DFT results

KHBr2 in I4/mcm, #140 by PBEsol => elastic modulus C13 7.02 GPa, elastic modulus C33 17.35 GPa, elastic modulus C44 5.40 GPa, Poisson's ratio (Hill) 0.270, polycrystalline longitudinal sound velocity 2.749 km/s, shear sound speed (polycrystalline) 1.544 km/s
Ti2GaN in R-3m, #166 by PBEsol => elastic modulus C13 100.8 GPa, elastic modulus C33 298.9 GPa, elastic modulus C44 100.5 GPa, Poisson's ratio (Hill) 0.245, polycrystalline longitudinal sound velocity 7.216 km/s, shear sound speed (polycrystalline) 4.194 km/s
Hf2RuZn in P4/mmm, #123 by PBEsol => elastic modulus C13 123.6 GPa, elastic modulus C33 198.5 GPa, elastic modulus C44 78.41 GPa, ħω_p (directional average) 3.168 eV, ωp (basal plane) 3.066 eV, bare c-axis plasma frequency ωp,c 3.362 eV
LiTlZrF6 in P312, #149 by PBEsol => elastic modulus C13 17.99 GPa, elastic modulus C33 34.64 GPa, elastic modulus C44 11.15 GPa, Poisson's ratio (Hill) 0.325, polycrystalline longitudinal sound velocity 3.021 km/s, shear sound speed (polycrystalline) 1.538 km/s
MgSrPdAg in R3m by PBEsol => elastic modulus C13 23.09 GPa, elastic modulus C33 56.96 GPa, elastic modulus C44 19.05 GPa, ħω_p (directional average) 5.116 eV, ωp (basal plane) 5.554 eV, bare c-axis plasma frequency ωp,c 4.101 eV
NbPt2Ni in I-4m2, #119 by PBEsol => elastic modulus C13 206.2 GPa, elastic modulus C33 381.8 GPa, elastic modulus C44 131.3 GPa, ħω_p (directional average) 4.388 eV, ωp (basal plane) 4.464 eV, bare c-axis plasma frequency ωp,c 4.233 eV
Cs3AgBr2 in I4/mmm, #139 by PBEsol => elastic modulus C13 2.86 GPa, elastic modulus C33 25.02 GPa, elastic modulus C44 2.53 GPa, Poisson's ratio (Hill) 0.300, polycrystalline longitudinal sound velocity 2.073 km/s, shear sound speed (polycrystalline) 1.108 km/s
Ba4PbTeSe4 in I4/m by PBEsol => elastic modulus C13 12.87 GPa, elastic modulus C33 98.31 GPa, elastic modulus C44 13.42 GPa, Poisson's ratio (Hill) 0.274, polycrystalline longitudinal sound velocity 3.466 km/s, shear sound speed (polycrystalline) 1.934 km/s
Sc4In2YN7 in R3m, #160 by PBEsol => elastic modulus C13 99.66 GPa, elastic modulus C33 374.4 GPa, elastic modulus C44 101.8 GPa, Poisson's ratio (Hill) 0.244, polycrystalline longitudinal sound velocity 7.773 km/s, shear sound speed (polycrystalline) 4.521 km/s
AgCu2VSe4 in P-42m by PBEsol => elastic modulus C13 17.21 GPa, elastic modulus C33 63.39 GPa, elastic modulus C44 11.92 GPa, Poisson's ratio (Hill) 0.283, polycrystalline longitudinal sound velocity 3.272 km/s, shear sound speed (polycrystalline) 1.799 km/s
CsAgH3 in I4/mmm, #139 by r²SCAN => elastic modulus C13 10.85 GPa, elastic modulus C33 21.90 GPa, elastic modulus C44 10.72 GPa, Poisson's ratio (Hill) 0.261, polycrystalline longitudinal sound velocity 2.320 km/s, shear sound speed (polycrystalline) 1.320 km/s
ScAuS2 in R-3m by PBEsol => elastic modulus C13 65.18 GPa, elastic modulus C33 267.4 GPa, elastic modulus C44 6.09 GPa, Poisson's ratio (Hill) 0.386
Mg5S4Te in I-4m2 by LDA => elastic modulus C13 49.76 GPa, elastic modulus C33 60.87 GPa, elastic modulus C44 23.20 GPa, Poisson's ratio (Hill) 0.366, polycrystalline longitudinal sound velocity 5.408 km/s, shear sound speed (polycrystalline) 2.485 km/s
MgSc2Zr in P4/mmm by HSE06 => elastic modulus C13 48.10 GPa, elastic modulus C33 75.30 GPa, elastic modulus C44 68.55 GPa, Poisson's ratio (Hill) 0.239, polycrystalline longitudinal sound velocity 5.577 km/s, shear sound speed (polycrystalline) 3.266 km/s
YCa2SbO6 in R3, #146 by PBEsol => elastic modulus C13 93.40 GPa, elastic modulus C33 170.9 GPa, elastic modulus C44 77.94 GPa, Poisson's ratio (Hill) 0.286, polycrystalline longitudinal sound velocity 6.932 km/s, shear sound speed (polycrystalline) 3.792 km/s
CaCu2In in P4/mmm by PBEsol => elastic modulus C13 50.58 GPa, elastic modulus C33 84.00 GPa, elastic modulus C44 27.43 GPa, ħω_p (directional average) 7.162 eV, ωp (basal plane) 6.099 eV, bare c-axis plasma frequency ωp,c 8.917 eV
Sc2RhAu in P4/mmm, #123 by PBEsol => elastic modulus C13 114.6 GPa, elastic modulus C33 171.1 GPa, elastic modulus C44 49.36 GPa, Poisson's ratio (Hill) 0.365, polycrystalline longitudinal sound velocity 4.487 km/s, shear sound speed (polycrystalline) 2.071 km/s
CsLiSe in P4/nmm, #129 by PBEsol => elastic modulus C13 13.91 GPa, elastic modulus C33 28.35 GPa, elastic modulus C44 10.70 GPa, Poisson's ratio (Hill) 0.240, polycrystalline longitudinal sound velocity 2.958 km/s, shear sound speed (polycrystalline) 1.730 km/s
Mg2SnSiAs4 in I-4, #82 by HSE06 => elastic modulus C13 47.97 GPa, elastic modulus C33 76.18 GPa, elastic modulus C44 39.98 GPa, Poisson's ratio (Hill) 0.292, polycrystalline longitudinal sound velocity 4.911 km/s, shear sound speed (polycrystalline) 2.661 km/s
Ge5Si7 in P3m1, #156 by PBEsol => elastic modulus C13 35.85 GPa, elastic modulus C33 177.7 GPa, elastic modulus C44 52.15 GPa, Poisson's ratio (Hill) 0.218, empirical Vickers hardness estimate 8.737 GPa, polycrystalline longitudinal sound velocity 6.609 km/s
AlCo3Ge2 in P6/mmm by PBEsol => elastic modulus C13 99.76 GPa, elastic modulus C33 341.7 GPa, elastic modulus C44 88.63 GPa, largest atomic spin magnetic moment 0.076 μ_B, Poisson's ratio (Hill) 0.269, polycrystalline longitudinal sound velocity 6.455 km/s
Mg2CuGaTe4 in I-42m, #121 by PBEsol => elastic modulus C13 37.12 GPa, elastic modulus C33 62.98 GPa, elastic modulus C44 19.75 GPa, Poisson's ratio (Hill) 0.338, polycrystalline longitudinal sound velocity 3.720 km/s, shear sound speed (polycrystalline) 1.842 km/s
MgAg2Te2 in P-3m1, #164 by LDA => elastic modulus C13 43.40 GPa, elastic modulus C33 107.6 GPa, elastic modulus C44 31.43 GPa, Poisson's ratio (Hill) 0.333, polycrystalline longitudinal sound velocity 3.674 km/s, shear sound speed (polycrystalline) 1.838 km/s
MgZn2S2Se in I-4m2, #119 by PBEsol => elastic modulus C13 55.96 GPa, elastic modulus C33 88.20 GPa, elastic modulus C44 34.65 GPa, Poisson's ratio (Hill) 0.329, polycrystalline longitudinal sound velocity 5.116 km/s, shear sound speed (polycrystalline) 2.582 km/s